Simulation summary

With r2SCAN meta-GGA, we obtain for NiSi (nickel monosilicide) (Pnma) (isostructural with MnP, axes chosen so that b < a < c, pulled parallel to [011], only the axial stress nonzero) (remark: the structure may change to another form before the highest stress; not well converged with the k-mesh, so an early peak may not be real) a true tensile stress at 15% strain of 12.7 GPa, a true tensile stress at 17.5% strain of 15.3 GPa, a true tensile stress at 18.8% strain of 16.7 GPa and a true tensile stress at 19.4% strain of 17.3 GPa.
With DFT (PBEsol), we obtain for SiC (P63mc) (4H polytype, in tension along [10-11], other stresses relaxed) a true tensile stress at 15% strain of 47.5 GPa, a true tensile stress at 17.5% strain of 51.0 GPa, a true tensile stress at 20% strain of 52.5 GPa and a true tensile stress at 21.2% strain of 52.0 GPa.
With RPBE, we obtain for ZnO (zinc oxide) (P6$_{3}$mc) (B4 structure, tensile axis ∥ [10$\bar{1}$0], uniaxial stress state) a true tensile stress at 15% strain of 17.5 GPa, a true tensile stress at 17.5% strain of 19.4 GPa, a true tensile stress at 18.1% strain of 19.4 GPa, a true tensile stress at 18.4% strain of 19.2 GPa and a true tensile stress at 20% strain of 10.6 GPa.
With RPBE, we obtain for CoSi2 (Fm-3m) (fluorite-type structure, under a constant hydrostatic tension of 2 GPa, in tension along [100], other stresses relaxed, stress and strain counted from the hydrostatic state) (remark: past the first instability in r2SCAN) a true tensile stress at 30% strain of 24.8 GPa, a true tensile stress at 32.5% strain of 26.6 GPa, a true tensile stress at 35% strain of 28.1 GPa, a true tensile stress at 37.5% strain of 29.3 GPa, a true tensile stress at 40% strain of 30.3 GPa and a true tensile stress at 42.5% strain of 31.2 GPa.
With r2SCAN meta-GGA, we obtain for HfO2 (P21/c) (baddeleyite structure, axes a < b < c, β = 100°, in tension along [001], other stresses relaxed) a true tensile stress at 1% strain of 2.08 GPa, a true tensile stress at 2.5% strain of 5.85 GPa, a true tensile stress at 5% strain of 12.5 GPa, a true tensile stress at 6.2% strain of 15.4 GPa, a true tensile stress at 7.2% strain of 16.8 GPa and a true tensile stress at 7.5% strain of 16.9 GPa.
With RPBE, we obtain for an ordered alloy with B on 1 of 8 Ga sites in GaAs (gallium arsenide) (F$\bar{4}$3m) (F$\bar{4}$3m Ga$_{7}$BAs$_{8}$ cell, zero net charge, [111] tensile loading, transverse and shear stresses relaxed) a true tensile stress at 8.4% strain of 7.12 GPa, a true tensile stress at 8.8% strain of 6.68 GPa and a true tensile stress at 10% strain of 6.51 GPa.
Calculations on Ir (Fm-3m) (in uniaxial strain normal to (111), lateral lattice held) with RPBE yield a true tensile stress at 1.2% strain of 7.49 GPa, a true tensile stress at 3% strain of 17.2 GPa and a true tensile stress at 6% strain of 29.8 GPa.
Calculations on InP (indium phosphide) (F$\bar{4}$3m) ([111] tensile test at a constant confining pressure of 4 GPa, other stresses relaxed, stress and strain measured from the hydrostatically compressed state) with DFT (PBEsol) (remark: past the first instability in r2SCAN) yield a true tensile stress at 17.5% strain of 16.9 GPa, a true tensile stress at 20% strain of 17.5 GPa, a true tensile stress at 21.5% strain of 17.6 GPa, a true tensile stress at 22.5% strain of 17.5 GPa, a true tensile stress at 23.8% strain of 17.4 GPa and a true tensile stress at 25% strain of 16.8 GPa.
With r2SCAN meta-GGA, we obtain for RuSi (ruthenium monosilicide) (Pm$\bar{3}$m) ([110] tensile deformation with full transverse and shear relaxation) a true tensile stress at 1% strain of 2.37 GPa, a true tensile stress at 2.5% strain of 6.18 GPa and a true tensile stress at 5% strain of 12.5 GPa.
Calculations on Cu (Fm-3m) (under a constant hydrostatic pressure of 8 GPa, in tension along [111], other stresses relaxed, stress and strain counted from the hydrostatic state) with RPBE (remark: past the first instability in r2SCAN) yield a true tensile stress at 27.5% strain of 26.2 GPa and a true tensile stress at 30% strain of 25.5 GPa.
Calculations on Si$_{3}$N$_{4}$ (silicon nitride) (P6$_{3}$/m) (β-Si$_{3}$N$_{4}$ prototype, stretched along [2$\bar{1}$$\bar{1}$3] with all other strains free to relax) with DFT (PBEsol) yield a true tensile stress at 1% strain of 2.84 GPa, a true tensile stress at 2.5% strain of 7.10 GPa, a true tensile stress at 5% strain of 14.1 GPa, a true tensile stress at 7.5% strain of 20.9 GPa, a true tensile stress at 10% strain of 27.2 GPa and a true tensile stress at 12.5% strain of 32.8 GPa.
With DFT (PBEsol), we obtain for PtAl$_{2}$ (platinum dialuminide) (Fm$\bar{3}$m) (cubic fluorite phase, [111] tensile loading, zero lateral and shear stresses) a true tensile stress at 15% strain of 12.9 GPa.